DFT results

| Formula | Case | Method | Remark | Result |
|---|---|---|---|---|
| P–Xe pair (neutral atoms, isolated) | different orbitals for different spins, lowest state found | scalar-relativistic r2SCAN | - | net number of unpaired spins (1.2 Å apart) 1; net number of unpaired spins (1.3 Å apart) 1; net number of unpaired spins (1.4 Å apart) 1; net number of unpaired spins (1.5 Å apart) 1; net number of unpaired spins (1.6 Å apart) 1; net number of unpaired spins (1.8 Å apart) 1 |
| Co–Sn pair (neutral atoms, isolated) | different orbitals for different spins, lowest state found | scalar-relativistic Hartree-Fock | unlike r2SCAN's | net number of unpaired spins (0.6 Å apart) 3; net number of unpaired spins (1.2 Å apart) 3; net number of unpaired spins (1.3 Å apart) 5; net number of unpaired spins (1.4 Å apart) 5; net number of unpaired spins (1.5 Å apart) 5; net number of unpaired spins (1.6 Å apart) 5 |
| an isolated pair of neutral Si and Zr atoms | lowest electronic state found, spin-unrestricted | scalar-relativistic MP2 | unlike r2SCAN's | net number of unpaired spins (1.3 Å apart) 0.00; net number of unpaired spins (1.4 Å apart) 0.00; net number of unpaired spins (1.5 Å apart) 0.00; net number of unpaired spins (2.2 Å apart) 2 |
| As–Br pair (neutral atoms, isolated) | different orbitals for different spins, lowest state found | scalar-relativistic r2SCAN | - | net number of unpaired spins (1.2 Å apart) 2; net number of unpaired spins (1.3 Å apart) 2; net number of unpaired spins (1.4 Å apart) 2; net number of unpaired spins (1.5 Å apart) 2; net number of unpaired spins (1.6 Å apart) 2; net number of unpaired spins (1.8 Å apart) 2 |
| Li–Y pair (neutral atoms, isolated) | different orbitals for different spins, lowest state found | scalar-relativistic r2SCAN | spin-contaminated, so the true ground state's may differ | net number of unpaired spins (2 Å apart) 2; net number of unpaired spins (2.2 Å apart) 2; net number of unpaired spins (2.4 Å apart) 2 |
| Cs–Pb pair (neutral atoms, isolated) | different orbitals for different spins, lowest state found | scalar-relativistic r2SCAN | - | net number of unpaired spins (0.4 Å apart) 1; net number of unpaired spins (0.45 Å apart) 1; net number of unpaired spins (0.5 Å apart) 1; net number of unpaired spins (0.6 Å apart) 1; net number of unpaired spins (0.7 Å apart) 3; net number of unpaired spins (0.8 Å apart) 5 |
| Ca–Kr pair (neutral atoms, isolated) | different orbitals for different spins, lowest state found | scalar-relativistic r2SCAN | - | net number of unpaired spins (1.2 Å apart) 2; net number of unpaired spins (1.3 Å apart) 0.00; net number of unpaired spins (1.4 Å apart) 0.00; net number of unpaired spins (1.5 Å apart) 0.00; net number of unpaired spins (1.6 Å apart) 0.00; net number of unpaired spins (1.8 Å apart) 0.00 |
| Hf–Re pair (neutral atoms, isolated) | different orbitals for different spins, lowest state found | scalar-relativistic Hartree-Fock | unlike r2SCAN's | net number of unpaired spins (0.45 Å apart) 3; net number of unpaired spins (0.5 Å apart) 3; net number of unpaired spins (2 Å apart) 3 |
| an isolated pair of neutral Mo and Te atoms | lowest electronic state found, spin-unrestricted | scalar-relativistic PBE0 | unlike r2SCAN's | net number of unpaired spins (1.5 Å apart) 2; net number of unpaired spins (1.6 Å apart) 2; net number of unpaired spins (1.8 Å apart) 2 |
| an isolated pair of neutral Ti and Os atoms | lowest electronic state found, spin-unrestricted | scalar-relativistic r2SCAN | - | net number of unpaired spins (0.7 Å apart) 0.00; net number of unpaired spins (0.8 Å apart) 0.00; net number of unpaired spins (0.9 Å apart) 0.00; net number of unpaired spins (1 Å apart) 0.00; net number of unpaired spins (1.1 Å apart) 0.00; net number of unpaired spins (1.2 Å apart) 0.00 |
| an isolated pair of neutral Na and La atoms | lowest electronic state found, spin-unrestricted | scalar-relativistic CCSD(T) | unlike r2SCAN's | net number of unpaired spins (0.8 Å apart) 2; net number of unpaired spins (0.9 Å apart) 2; net number of unpaired spins (1 Å apart) 2; net number of unpaired spins (1.1 Å apart) 2 |
| Zn–Bi pair (neutral atoms, isolated) | different orbitals for different spins, lowest state found | scalar-relativistic r2SCAN | - | net number of unpaired spins (0.9 Å apart) 1; net number of unpaired spins (1 Å apart) 1; net number of unpaired spins (1.1 Å apart) 1; net number of unpaired spins (1.2 Å apart) 1; net number of unpaired spins (1.3 Å apart) 1; net number of unpaired spins (1.4 Å apart) 1 |
| Li–Zr pair (neutral atoms, isolated) | different orbitals for different spins, lowest state found | scalar-relativistic r2SCAN | - | net number of unpaired spins (0.35 Å apart) 5; net number of unpaired spins (0.4 Å apart) 1; net number of unpaired spins (0.45 Å apart) 1; net number of unpaired spins (0.5 Å apart) 1; net number of unpaired spins (0.6 Å apart) 1; net number of unpaired spins (0.7 Å apart) 1 |
| Li–Mg pair (neutral atoms, isolated) | different orbitals for different spins, lowest state found | scalar-relativistic r2SCAN | - | net number of unpaired spins (0.25 Å apart) 3; net number of unpaired spins (0.3 Å apart) 3; net number of unpaired spins (0.35 Å apart) 3; net number of unpaired spins (0.4 Å apart) 1; net number of unpaired spins (0.45 Å apart) 1; net number of unpaired spins (0.5 Å apart) 1 |
| Na–Sr pair (neutral atoms, isolated) | different orbitals for different spins, lowest state found | scalar-relativistic r2SCAN | - | net number of unpaired spins (1.8 Å apart) 1; net number of unpaired spins (2 Å apart) 1; net number of unpaired spins (2.2 Å apart) 1; net number of unpaired spins (2.4 Å apart) 1; net number of unpaired spins (2.6 Å apart) 1; net number of unpaired spins (2.8 Å apart) 1 |
| Ne–Al pair (neutral atoms, isolated) | different orbitals for different spins, lowest state found | scalar-relativistic r2SCAN | - | net number of unpaired spins (0.9 Å apart) 1; net number of unpaired spins (1 Å apart) 1; net number of unpaired spins (1.1 Å apart) 1; net number of unpaired spins (1.2 Å apart) 1; net number of unpaired spins (1.3 Å apart) 1; net number of unpaired spins (1.4 Å apart) 1 |
| Tl–Bi pair (neutral atoms, isolated) | different orbitals for different spins, lowest state found | scalar-relativistic r2SCAN | spin-contaminated, so the true ground state's may differ | net number of unpaired spins (0.45 Å apart) 0.00 |
| Ni–Se pair (neutral atoms, isolated) | different orbitals for different spins, lowest state found | scalar-relativistic r2SCAN | - | net number of unpaired spins (1.2 Å apart) 2; net number of unpaired spins (1.3 Å apart) 2; net number of unpaired spins (1.4 Å apart) 2; net number of unpaired spins (1.5 Å apart) 2; net number of unpaired spins (1.6 Å apart) 2; net number of unpaired spins (1.8 Å apart) 2 |
| P–I pair (neutral atoms, isolated) | different orbitals for different spins, lowest state found | scalar-relativistic PBE0 | unlike r2SCAN's | net number of unpaired spins (0.35 Å apart) 0.00 |
| Na–Tl pair (neutral atoms, isolated) | different orbitals for different spins, lowest state found | scalar-relativistic MP2 | unlike r2SCAN's | net number of unpaired spins (0.5 Å apart) 0.00; net number of unpaired spins (1 Å apart) 4; net number of unpaired spins (2.6 Å apart) 0.00; net number of unpaired spins (2.8 Å apart) 0.00 |
| K–Re pair (neutral atoms, isolated) | different orbitals for different spins, lowest state found | scalar-relativistic MP2 | unlike r2SCAN's | net number of unpaired spins (1.5 Å apart) 2; net number of unpaired spins (1.6 Å apart) 2; net number of unpaired spins (1.8 Å apart) 2 |
| Zn–La pair (neutral atoms, isolated) | different orbitals for different spins, lowest state found | scalar-relativistic r2SCAN | - | net number of unpaired spins (0.7 Å apart) 3; net number of unpaired spins (0.8 Å apart) 3; net number of unpaired spins (0.9 Å apart) 1; net number of unpaired spins (1 Å apart) 1; net number of unpaired spins (1.1 Å apart) 1; net number of unpaired spins (1.2 Å apart) 1 |
| Cu–Zr pair (neutral atoms, isolated) | different orbitals for different spins, lowest state found | scalar-relativistic LDA | unlike r2SCAN's | net number of unpaired spins (0.6 Å apart) 3 |
| an isolated pair of neutral Si and Te atoms | lowest electronic state found, spin-unrestricted | scalar-relativistic r2SCAN | spin-contaminated, so the true ground state's may differ | net number of unpaired spins (0.4 Å apart) 0.00 |